Simulation summary

## a-Ta3N5, reaction Ta-N + H2O → Ta-OH + H-N of one molecule with one Ta-N bond, at the saddle point for one 2.06 Å bond chosen for a low-lying saddle, Ta under attack bound to 6 N, departing N bound to 3 Ta at 103° and 119° from the bond
r2SCAN+rVV10 results
remark: a learned potential made the glass; other bonds change too; the attacked bond doesn't fully break
Bader charge on the attacked Ta atom: 2.62 e
Bader effective charge of the departing N atom: -1.53 e
Bader charge q of the O from the incoming molecule: -1.28 e
transferred-H Bader charge: 0.58 e

## a-Ta2O5, reaction Ta-O + H2O → Ta-OH + H-O of one molecule with one Ta-O bond, in the pristine host without the molecule, for one 2.05 Å bond chosen as representative, with 6 O around the target Ta and 3 Ta around the leaving O, at 108° and 124° to the bond
r2SCAN+rVV10 results
remark: a learned potential made the glass
Bader charge on the attacked Ta atom: 2.92 e
Bader effective charge of the departing O atom: -1.26 e